Computed values

Formula  System  Functional  Remark  NQCC C_Q for ¹⁷O [MHz]  Electric field gradient asymmetry parameter
a-InGaZnO₄  O atom (bonded to 1 In, 1 Ga and 2 Zn; to 2 In, 1 Ga and 2 Zn without the defect; 3.16 Å from the defect) at an O vacancy (charge 0; the missing O was bonded to 2 In, 1 Ga and 1 Zn; nearest metals In at 2.0 Å, In at 2.1 Å, Ga at 2.4 Å, Zn at 2.4 Å and In at 3.2 Å)  r²SCAN  such values missed their lab check; a learned potential made the glass  -2.36  0.36